First-principles data

monoclinic BaGeTe2 (#15) by r²SCAN+rVV10 shifted to the HSE06 gap -> n(0) 2.90, high-frequency dielectric constant ε_∞ 8.39, index of refraction at 589 nm 3.59, long-wavelength birefringence 0.470, optical birefringence at 589 nm 0.875, lowest photon energy with direct absorption coefficient α_dir ≥ 1 μm⁻¹ 2.22 eV
orthorhombic CsBiMnSe3 (#63) by r²SCAN+rVV10 -> ΔH_f -0.9 eV atom⁻¹
monoclinic Li3CePa2Te6 (#12) by r²SCAN+rVV10 -> magnetic moment per atom 0.4 μ_B/atom
orthorhombic ErFe4Ge2 (#58) by r2SCAN -> average partial charge on erbium by Bader partitioning 1.59 e, average partial charge on iron by Bader partitioning 0.03 e, average partial charge on germanium by Bader partitioning -0.86 e
orthorhombic Ti3Rh2Pt (#65) by r2SCAN -> average partial charge on titanium by Bader partitioning 1.41 e, average partial charge on rhodium by Bader partitioning -1.27 e, average partial charge on platinum by Bader partitioning -1.70 e
monoclinic CoPt3Te8 (#12) by r²SCAN+rVV10 -> Te 5p PDOS per atom integrated over occupied states 4.1, occupied Te 5p band centre relative to E_F -3.72 eV
tetragonal CaGaBi2 (#123) by r²SCAN+rVV10 -> volume-specific absorption cross-section σ_abs/V of a small sphere in H₂O (400–700 nm) 13 μm²/μm³, volume-specific absorption cross-section σ_abs/V of a small sphere in H₂O (700–1350 nm) 2.3 μm²/μm³
rhombohedral YScSe3 (#161) by r²SCAN+rVV10 -> energy separation between the two highest valence bands 0.03 eV
monoclinic Cr2VS4 (#12) by r2SCAN -> density-of-states mass of conduction electrons 4.0 m_0, effective conduction band density of states (300 K) 2e+20 cm⁻³, splitting between the lowest CB and the next like-spin CB 0.11 eV, hole effective mass 1.2 m_0, m*_DOS,h 1.1 m_0, effective density of states at the valence band edge at 300 K 3e+19 cm⁻³
Hf (P63/mmc) by r2SCAN -> Hf 5d PDOS per atom integrated over occupied states 3.0, occupied Hf 5d band centre relative to E_F -1.59 eV
hexagonal PaCuSi (#194) by r2SCAN -> electric field gradient V_zz at Cu 0.83 ×10²¹ V/m², quadrupole asymmetry parameter for copper 0.00, magnitude of C_Q(Cu) 4.41 MHz, highest pure quadrupole resonance frequency of copper 2.20 MHz, electric field gradient V_zz at Si -0.42 ×10²¹ V/m², quadrupole asymmetry parameter for silicon 0.00
rock-salt barium sulfide by r²SCAN+rVV10 -> average partial charge on barium by Bader partitioning 1.46 e, average partial charge on sulfur by Bader partitioning -1.46 e
tetragonal V4W5Cr (#123) by r2SCAN -> V 3d PDOS per atom integrated over occupied states 3.9, occupied V 3d band centre relative to E_F -1.66 eV, W 5d PDOS per atom integrated over occupied states 5.0, occupied W 5d band centre relative to E_F -2.33 eV, Cr 3d PDOS per atom integrated over occupied states 5.2, occupied Cr 3d band centre relative to E_F -2.02 eV
stannite-type copper manganese tin selenide by r2SCAN -> Curie–Weiss θ -55 K
monoclinic Ca2RuP4 (#14) by r²SCAN shifted to the HSE06 gap -> computed excess of the optical onset over the energy gap 0.37 eV, lowest photon energy with direct absorption coefficient α_dir ≥ 10 μm⁻¹ 1.50 eV, direct absorption coefficient at 589 nm 24 per μm, ideal solar cell efficiency for a 0.5 μm thick absorber with direct absorption only 19.2 %
orthorhombic Cr2NiPt5 (#55) by r2SCAN -> magnetic moment per atom 0.6 μ_B/atom